LaZrGe2 [P21/m, monoclinic] by r2SCAN+rVV10 => volume 22.4 Å³ per atom
garnet Y3Fe3Sc2O12 by r2SCAN+U => volume 12.4 Å³ per atom